When Y2ZnIn (Imm2, No. 44) is calculated with DFT (PBEsol), the calculated band gap is 0.0 eV.
We ran DFT (PBEsol) on Ta2W3CrN6 (C2/m) and found that its density of states within about 0.4 eV of the Fermi level is 0.417 states/eV per atom.
When WMo8 (I4/mmm, No. 139) is calculated with vdW-DF3-opt1, the density of states within about 0.2 eV of the Fermi level is 0.629 states/eV per atom.
When Cs2KRbMg2Cd2Sb4 (Fmm2, No. 42) (+2.4% strain along [100], no Poisson relaxation) is calculated with hybrid DFT (HSE06), the calculated band gap is 0.7 eV.
When Sc2Al2B3N7 (Imm2, No. 44) (lattice parameters set to Ga2Al2B3N7 values) is calculated with vdW-DF-C09, the mean electron mass is 0.48 electron masses.
We ran MS0 on Co2AlPb2 (P-3m1) and found that its volume is 19 Å³ per atom.
We ran r²SCAN+D3(BJ) on TaW2S6 (Cm) (+1.6% uniaxial strain along [010]) and found that its density of states within about 0.2 eV of the Fermi level is 0.278 states/eV per atom, its energy relative to the unstrained cell is 3.038 meV/atom and its uniaxial stress, positive in tension is 3.427 GPa.
When MgPbZn4Te6 (P3m1, No. 156) is calculated with DFT (r2SCAN), the volume is 32 Å³ per atom.
When ZrIrSn (P-62m, No. 189) is calculated with optB86b-vdW, the density of states within about 0.2 eV of the Fermi level is 0.199 states/eV per atom.
We ran DFT (PBEsol) on CsNa2PO4 (I-42m) (on the lattice of CsNa2VO4) (remark: doubtful) and found that its hole mass (harmonic mean over directions) is 2.401 m_e.
When KCoF3 (P4/mmm) is calculated with DFT (r2SCAN), the lattice constant a is 4.019 Å, the lattice constant c is 4.061 Å, the density is 3.924 g/cm³ and the mean distance to the nearest neighbour is 2.180 Å. Measurements on KCoF3 (cubic perovskite, Pm-3m) find a density of 3.821 g/cm³ (298 K, X-ray density).
When HgZn5Se2Te4 (P3m1, No. 156) is calculated with DFT (PBEsol), the volume is 27 Å³ per atom.
When V6WSi (Pm-3) is calculated with hybrid DFT (HSE06), the bulk modulus is 220 GPa.
We ran HISS on Ru2Rh4Ni5 (P-1, No. 2) and found that its density of states within about 0.4 eV of the Fermi level is 0.772 states/eV per atom.
When Zn2Ga3AlO8 (R-3m, No. 166) is calculated with DFT-LDA, the mean electron mass is 0.27 electron masses.
When C2H18CdN2O12S2 (P-1, No. 2) (at 1 GPa) is calculated with HSE06+D3(BJ), the calculated smallest direct gap is 6.972 eV and the hole mass (harmonic mean over directions) is 3.539 m_e.
When CsAlS2 (C2/c) (-2.25% uniaxial strain along [010], other dimensions held) is calculated with hybrid DFT (HSE06), the mean distance to the nearest neighbour is 2.600 Å, the shortest distance from Cs to its first shell of neighbours is 3.648 Å and the longest distance from Cs to its first shell of neighbours is 3.750 Å.
We ran DD-r²SCANH on C8H16N2O8S2 (P-1, No. 2) (at 3 GPa) and found that its calculated smallest direct gap is 6.332 eV.
We ran hybrid DFT (HSE06) on AgNa2AsS4 (Pmn2_1, No. 31) (lattice parameters set to AgCu2AsS4 values) and found that its calculated smallest direct gap is 2.151 eV.
When LuBiC3N6 (R3, No. 146) (under biaxial strain of +2% in the (0001) plane, other dimensions fixed) is calculated with DFT (r2SCAN) (remark: doubtful), the hole mass (harmonic mean over directions) is 1.680 m_e.
We ran PET-MAD-S 1.6 (machine-learned potential) on Cd2Hg4S3Se3 (Cm, No. 8) and found that its volume is 28 Å³ per atom.
We ran DFT (r2SCAN) on Ag5Pt5Sn2 (Pmmm, No. 47) and found that its density is 14.21 g/cm³, its mean distance to the nearest neighbour is 2.836 Å, its lattice constant a is 4.138 Å, its lattice constant b is 4.145 Å, its lattice constant c is 11.93 Å and its mean distance from the Pt site to its 12 nearest neighbours is 2.855 Å.
We ran DFT (PBEsol) on Pb2Si11C (Imm2, No. 44) and found that its energy of formation is 0.3 eV per atom.
When FeCoSi (Pnma, No. 62) (+1.2% equibiaxial strain in (010)) is calculated with MACE-MPA-0 (machine-learned potential), the energy relative to the unstrained cell is 2.909 meV/atom and the mean in-plane stress, positive in tension is 3.379 GPa.
When hexagonal WC (P-6m2) (-3% uniaxial strain along [11-20]) is calculated with LAK, the density of states within about 0.2 eV of the Fermi level is 0.111 states/eV per atom.
When Ca4Sn3O10 (I4/mmm, No. 139) is calculated with DFT (PBEsol), the calculated band gap is 2.1 eV.
We ran DFT (r2SCAN) on CrSi (P21/c) (-2% uniaxial strain along [100]) and found that its lattice constant a is 4.381 Å, its lattice constant b is 4.461 Å, its lattice constant c is 5.323 Å, its density is 5.731 g/cm³, its mean distance to the nearest neighbour is 2.352 Å and its shortest distance from Si to its first shell of neighbours is 2.352 Å. In experiments on unstrained CrSi (P213), the density is 5.43 g/cm³ (pycnometry).
When La4InSnGe4 (P4/m, No. 83) is calculated with PET-OMat-S (machine-learned potential), the volume is 27 Å³ per atom.
We ran GW (G₀W₀@r²SCAN) on CSe2 (Pa-3) and found that its calculated band gap is 5.2 eV.
When LuIBr (P2_1/m, No. 11) is calculated with vdW-DF-C09, the density of states within about 0.2 eV of the Fermi level is 0.527 states/eV per atom.
When Mg3Cu2Zn2P4 (P-3m1, No. 164) is calculated with DFT (PBEsol), the volume is 16 Å³ per atom.
When Cu4Co3IrTe8 (R-3m) is calculated with r²SCAN+rVV10, the energy of formation is 0.1 eV per atom.